DFT results

| Compound | Case | Method | Remark | Activation barrier (from the adsorbed state) [eV] | Transition-state energy (relative to the separated reactants) [eV] | Reverse barrier [eV] |
|---|---|---|---|---|---|---|
| amorphous SiO2 slab with an areal density of 4.1 OH per nm² | etch step (*O)SiF3 + CF2(g) → SiF3-CF2-*O (CF2 inserting into the Si-O back bond; once the site has reacted with 2 HF), initial bond lengths at one Si site: Si–F 1.56, 1.57, 1.57 Å, Si–O 1.60 Å, cell area 1.45 nm² | ωB97M-V//r2SCAN+rVV10 with a CCSD(T) cluster correction | r2SCAN+rVV10 missed its lab check on barriers; one patch of a glass that a learned potential made; one site of one small amorphous model; the surface is metastable, as it has a lower form | 0.98 | 0.60 | 1.16 |